Q: What does DFT (PBE) give for MgZnO2 (P4/mmm) (+1.5% shear strain between [001] and [100]) (remark: doubtful)?
A: The hole mass (harmonic mean over directions) is 0.724 m_e.